formula  symmetry  method  result
Th₂Mn₂Ge₂C  C2/m, #12  r²SCAN  net spin moment 0.00 μB per atom
C₁₆H₁₇ClN₄OS  P1̄, #2  r2SCAN+rVV10  2p-projected electron count per C site in the occupied bands 2.7; mean energy of the filled carbon 2p states measured from the valence band edge -5.07 eV; 1s-projected electron count per H site in the occupied bands 0.6; mean energy of the filled hydrogen 1s states measured from the valence band edge -5.43 eV; 2p-projected electron count per O site in the occupied bands 4.6; mean energy of the filled oxygen 2p states measured from the valence band edge -3.99 eV